Calculated properties

With PBEsol, we obtain for Mn4CoAl5 [P4/mmm] (-0.5% biaxial strain in the (001) plane) a density of states N(E) averaged over approximately EF ± 0.2 eV of 0.467 states/eV per atom, a spin polarization P close to the Fermi level of -27.95 %, a largest local magnetic moment (spin contribution) of 2.238 μ_B, an energy relative to the unstrained structure of 0.376 meV per atom and a half-trace of the in-plane stress tensor (compression negative) of -0.980 GPa.
Calculations on B2C8HgN8 [P-3m1] (1 GPa) with r²SCAN+D3(BJ) yield an electron effective mass m* of 1.19 m_0.